Crystal, Space group, Case, Functional, Remark, Result
Cu1 Ir7, Fm-3m, "neutral Ir antisite on the Cu site (Ir_{Cu}), cell size N_atoms = 32", DFT-r2SCAN, -, "avg. 1NN radial relaxation around the defect (+ outward, − inward) -0.001 Å; largest atomic shift in the host crystal 0.002 Å"
Bi1 La1 Ni1, F-43m, -, PET-OMat-S (machine-learned potential), without LO-TO splitting, highest-frequency Γ mode without LO–TO splitting 132 1/cm
Bi1 Br4 Te2, P-1, "Sb-on-Te substitution (Sb_{Te}) (site 2 of 2), sublattice concentration 1/8", HSE06+D3(BJ), doubtful, calculated width of the largest electronic gap close to E_F 0.841 eV
As1 Hf2 P1, R-3m, "Zr-on-Hf substitution (Zr_{Hf}), sublattice concentration 1/32", DFT-HSE06, -, energy of substitution -0.4 eV
Hf5 In1, P-62m, "(10-10)-oriented surface, slab thickness = 18.8 Å", DFT-HSE06, -, workfunction 3.1 eV
Bi1 P1 Ti2, P63/mmc, "(11-20)-oriented surface, slab thickness = 9.1 Å", EV93, -, calculated band gap E_g 0.0 eV
Al2 La3, P4/mbm, "Ca-on-La substitution (Ca_{La}) (6-fold site), sublattice concentration 1/18", DFT-r2SCAN, -, unit-cell parameter a 8.127 Å; c lattice constant 4.765 Å; ⟨d⟩ from the doped site to its 6 NNs 3.387 Å; relative change in volume per atom -0.327 %
Ag2 La1 Pd4, I4/mmm, "neutral missing Ag atom (v_{Ag}), cell size N_atoms = 28", DFT-r2SCAN, -, "avg. 1NN radial relaxation around the defect (+ outward, − inward) -0.042 Å; largest atomic shift in the host crystal 0.121 Å"
Ga5 Pd1, I4/mcm, "neutral Ga antisite on the Pd site (Ga_{Pd}), 24-atom simulation cell, Pd-rich chemical potentials", PET-MAD-S 1.6 (machine-learned potential), -, E_f 2.8 eV
Al2SSe2, I41md, "Sb substituting for S, 1 in 6", DFT (LDA), -, net spin magnetic moment per cell 0.999 Bohr magnetons; maximum local spin moment 0.297 Bohr magnetons
InAl2As3, Pmn21, "(100) surface, 12.3 Å film", DFT-r2SCAN, -, surface energy per unit area 0.7 J/m²
Y3Pd2, R-3, -, optB88-vdW, -, electronic density of states near the Fermi level (within about 0.4 eV) 1.021 states/eV per atom
Mo1 S8 Ta1 Ti2, Imm2, "neutral Ta antisite on the Ti site (Ta_{Ti}), cell size N_atoms = 24", TM, -, electronic density of states near the Fermi level (within about 0.4 eV) 0.510 states/eV per atom
Ga1 Mg2, P-62m, "(10-10)-oriented surface, slab thickness = 6.7 Å", DFT-r2SCAN, -, workfunction 4.0 eV
Co1 Sb1 Sc4, C2/c, "(110)-oriented surface, slab thickness = 12.8 Å", DFT-PBEsol, -, workfunction 3.7 eV
Bi2 In1 Te4, R-3m, "2D sheet, thickness of 2 layers", r2SCAN+D4, -, energy of cleavage 0.3 J/m²
Co3 Fe2 Ge1, P-3m1, "(10-10)-oriented surface, slab thickness = 3.4 Å", DFT-HSE06, "doubtful: the cells may be in different spin or electronic states, so their differences needn't come from the stated change", net magnetization 2.0 Bohr magnetons per atom
SrNiGe2, Cmcm, -, DFT-PBEsol, -, mean atomic volume 19 Å³ per atom
Ag1 Pd2 Ti2, P4/mbm, "(100)-oriented surface, slab thickness = 3.7 Å", optB88-vdW, -, calculated band gap E_g 0.0 eV
B5N4P, I-4, "(100) surface, 6.0 Å film", DFT-PBEsol, -, ionisation energy 5.2 eV
Ga2 Mn1 Ru3, P2/m, -, DFT-PBEsol, -, electronic density of states near the Fermi level (within about 0.4 eV) 0.710 states/eV per atom; spin polarisation of the electronic states near the Fermi level 17.66 %; maximum local spin moment 2.754 Bohr magnetons
MgCoNi2N, P2/m, -, DFT-HSE06, "doubtful: the cells may be in different spin or electronic states, so their differences needn't come from the stated change", electronic density of states near the Fermi level (within about 0.4 eV) 0.173 states/eV per atom; spin polarisation of the electronic states near the Fermi level -11.53 %; maximum local spin moment 1.800 Bohr magnetons
Ga1 Ge2 Sb1, I-42d, -, DFT-r2SCAN, -, electronic density of states near the Fermi level (within about 0.4 eV) 0.036 states/eV per atom; G_Hill 39.85 GPa; modulus of elasticity (Hill average) 97.18 GPa; elastic stiffness constant C11 95.76 GPa; elastic stiffness constant C12 39.75 GPa; elastic stiffness constant C13 37.85 GPa
Mn3Ga2Al, Cmmm, "(100) surface, 5.7 Å film", DFT-r2SCAN, -, surface energy per unit area 1.4 J/m²